Computed values

At the LAK ΔSCF on r²SCAN geometries level, an O atom (neighbours Zn at 1.88 Å (which has 3 O), In at 2.06 Å (4 O), In at 2.12 Å (5 O); 2.43 Å from the defect) at an O vacancy (charge +2; the missing O was bonded to 3 In and 1 Ga; nearest metals In at 2.4 Å, In at 2.5 Å, Ga at 2.6 Å, In at 2.8 Å and Zn at 3.4 Å) in amorphous In-Ga-Zn oxide (In:Ga:Zn = 5:1:6) (remark: not checked against measurements; a learned potential made the glass; without the cell's charged background, about 0.2 eV higher per unit of positive charge) shows an EB(O 1s) − ⟨EB(O 1s, defect-free film)⟩ of 0.29 eV.
At the PBEsol ΔSCF on HSE06 geometries level, an O atom (bonded to 1 H at 0.97 Å and 2 Hf at 2.00 to 2.30 Å; bonded to the added H; 0.2 Å into the monoclinic HfO2 from the interface) at interstitial H (charge +1; 0.5 Å into the amorphous SiO2 from the interface) in a stack of layer of (001)-oriented m-HfO2 with an amorphous SiO2 underlayer (remark: atoms' shifts narrowly missed their lab check; one small model of the interface) shows an O 1s CLS vs. the same atom with the defect absent of 2.68 eV, an initial-state term of ΔEB(O 1s) relative to the same atom in the defect-free model of 1.85 eV and a final-state contribution to the O 1s core-level shift relative to the same atom without the defect of 0.83 eV.
At the r²SCAN ΔSCF on r²SCAN+rVV10 geometries level, an O atom (bonded to C, and to Hf of the surface; accepting an H bond from N) of intact adsorbed HCOOH on aminated (001) surface of monoclinic HfO2 with 3.8 bridging NH2 and 3.8 bridging OH groups per nm² (coverage 0.95 × 10¹⁴ cm⁻²) (remark: not checked against measurements; the surface is metastable, as it has a lower form; at best metastable, as a reacted form is lower; less sure, as electrons probably drifted into a level that the hole pulls down) shows a chemical shift ΔEb of the oxygen 1s binding energy relative to oxygen bonded to carbon in HCOOH vapour of -1.11 eV and a final-state contribution to the O 1s core-level shift relative to O bonded to C in gas-phase HCOOH of -1.80 eV.
At the RPBE ΔSCF on r²SCAN+rVV10 geometries level, an O atom (bonded to Ti of the surface; accepting an H bond from O) of reacted H2O2 (split into O (on Ti) and H2O (with no bond to the surface)) on fully NH-covered TiN(111), with NH on the N sites that continue the bulk lattice (coverage 1.08 × 10¹⁴ cm⁻²) (remark: not checked against measurements; an idealized termination; other products may be lower) shows an O 1s CLS (ref. O bonded to H and O in gaseous H2O2, work function of the adsorbate-free surface added) of -9.13 eV.
According to HSE06 ΔSCF on r²SCAN geometries, an O atom (of a hydroxyl; neighbours Ga at 1.88 Å (which has 5 O), Ga at 1.88 Å (5 O); H at 0.977 Å; 0.98 Å from the defect) at interstitial H (charge -1; as a hydroxyl; nearest metals Ga at 2.4 Å, Ga at 2.4 Å, Ga at 2.5 Å, In at 2.6 Å and Ga at 3.1 Å) in a-In-Ga-O (cation ratio In:Ga = 1:2) (remark: a learned potential made the glass; metals trap two of the electrons, and in HSE06 such forms are almost never as stable as charge +1; includes a lasting rearrangement of the glass; without the cell's charged background, about 0.2 eV higher per unit of positive charge) has an EB(O 1s) − ⟨EB(O 1s, defect-free film)⟩ of 0.79 eV.
According to r²SCAN ΔSCF, an O atom (of a hydroxyl; neighbours Zn at 1.96 Å (which has 4 O), Zn at 2.02 Å (4 O), Zn at 2.27 Å (4 O); H at 0.990 Å; 0.99 Å from the defect) at interstitial H (charge +1; as a hydroxyl; nearest metals Zn at 2.3 Å, Zn at 2.5 Å, Ga at 2.6 Å, Zn at 2.8 Å and Ga at 2.9 Å) in a-Ga-Zn-O (cation ratio Ga:Zn = 1:2) (remark: a learned potential made the glass; includes a lasting rearrangement of the glass; without the cell's charged background, about 0.2 eV higher per unit of positive charge) has an EB(O 1s) − ⟨EB(O 1s, defect-free film)⟩ of 0.94 eV.
At the PBEsol ΔSCF on r²SCAN geometries level, Cl on O's site next to La on Zr's site in monoclinic ZrO2 (P21/c) (charge 0, on the O site with 3 Zr at 2.05 to 2.16 Å, atom: O with 2 Zr at 1.98 to 2.14 Å and 1 La at 2.25 Å, 2.2 Å from the defect) (remark: such values missed their lab check) shows an O 1s core-level shift relative to the same site in the perfect crystal of -0.26 eV and an O 1s core-level shift with respect to the site-averaged pristine bulk value of -0.48 eV.
At the r²SCAN ΔSCF level, an O atom (neighbours Ga at 1.90 Å (which has 4 O), In at 2.06 Å (4 O), In at 2.16 Å (5 O); 2.0 Å from the defect) at an O vacancy holding one H (charge -1; as H on metal; the missing O was bonded to 3 In and 1 Ga; nearest metals In at 1.9 Å, Ga at 2.1 Å, In at 2.1 Å, In at 2.6 Å and In at 3.3 Å) in amorphous In-Ga oxide (In:Ga = 2:1) (remark: not checked against measurements; a learned potential made the glass; the structure isn't a minimum in HSE06; it may ionize in a larger cell; metals trap two of the electrons, and in HSE06 such forms are almost never as stable as charge +1; without the cell's charged background, about 0.2 eV higher per unit of positive charge) shows an EB(O 1s) − ⟨EB(O 1s, defect-free film)⟩ of 0.16 eV.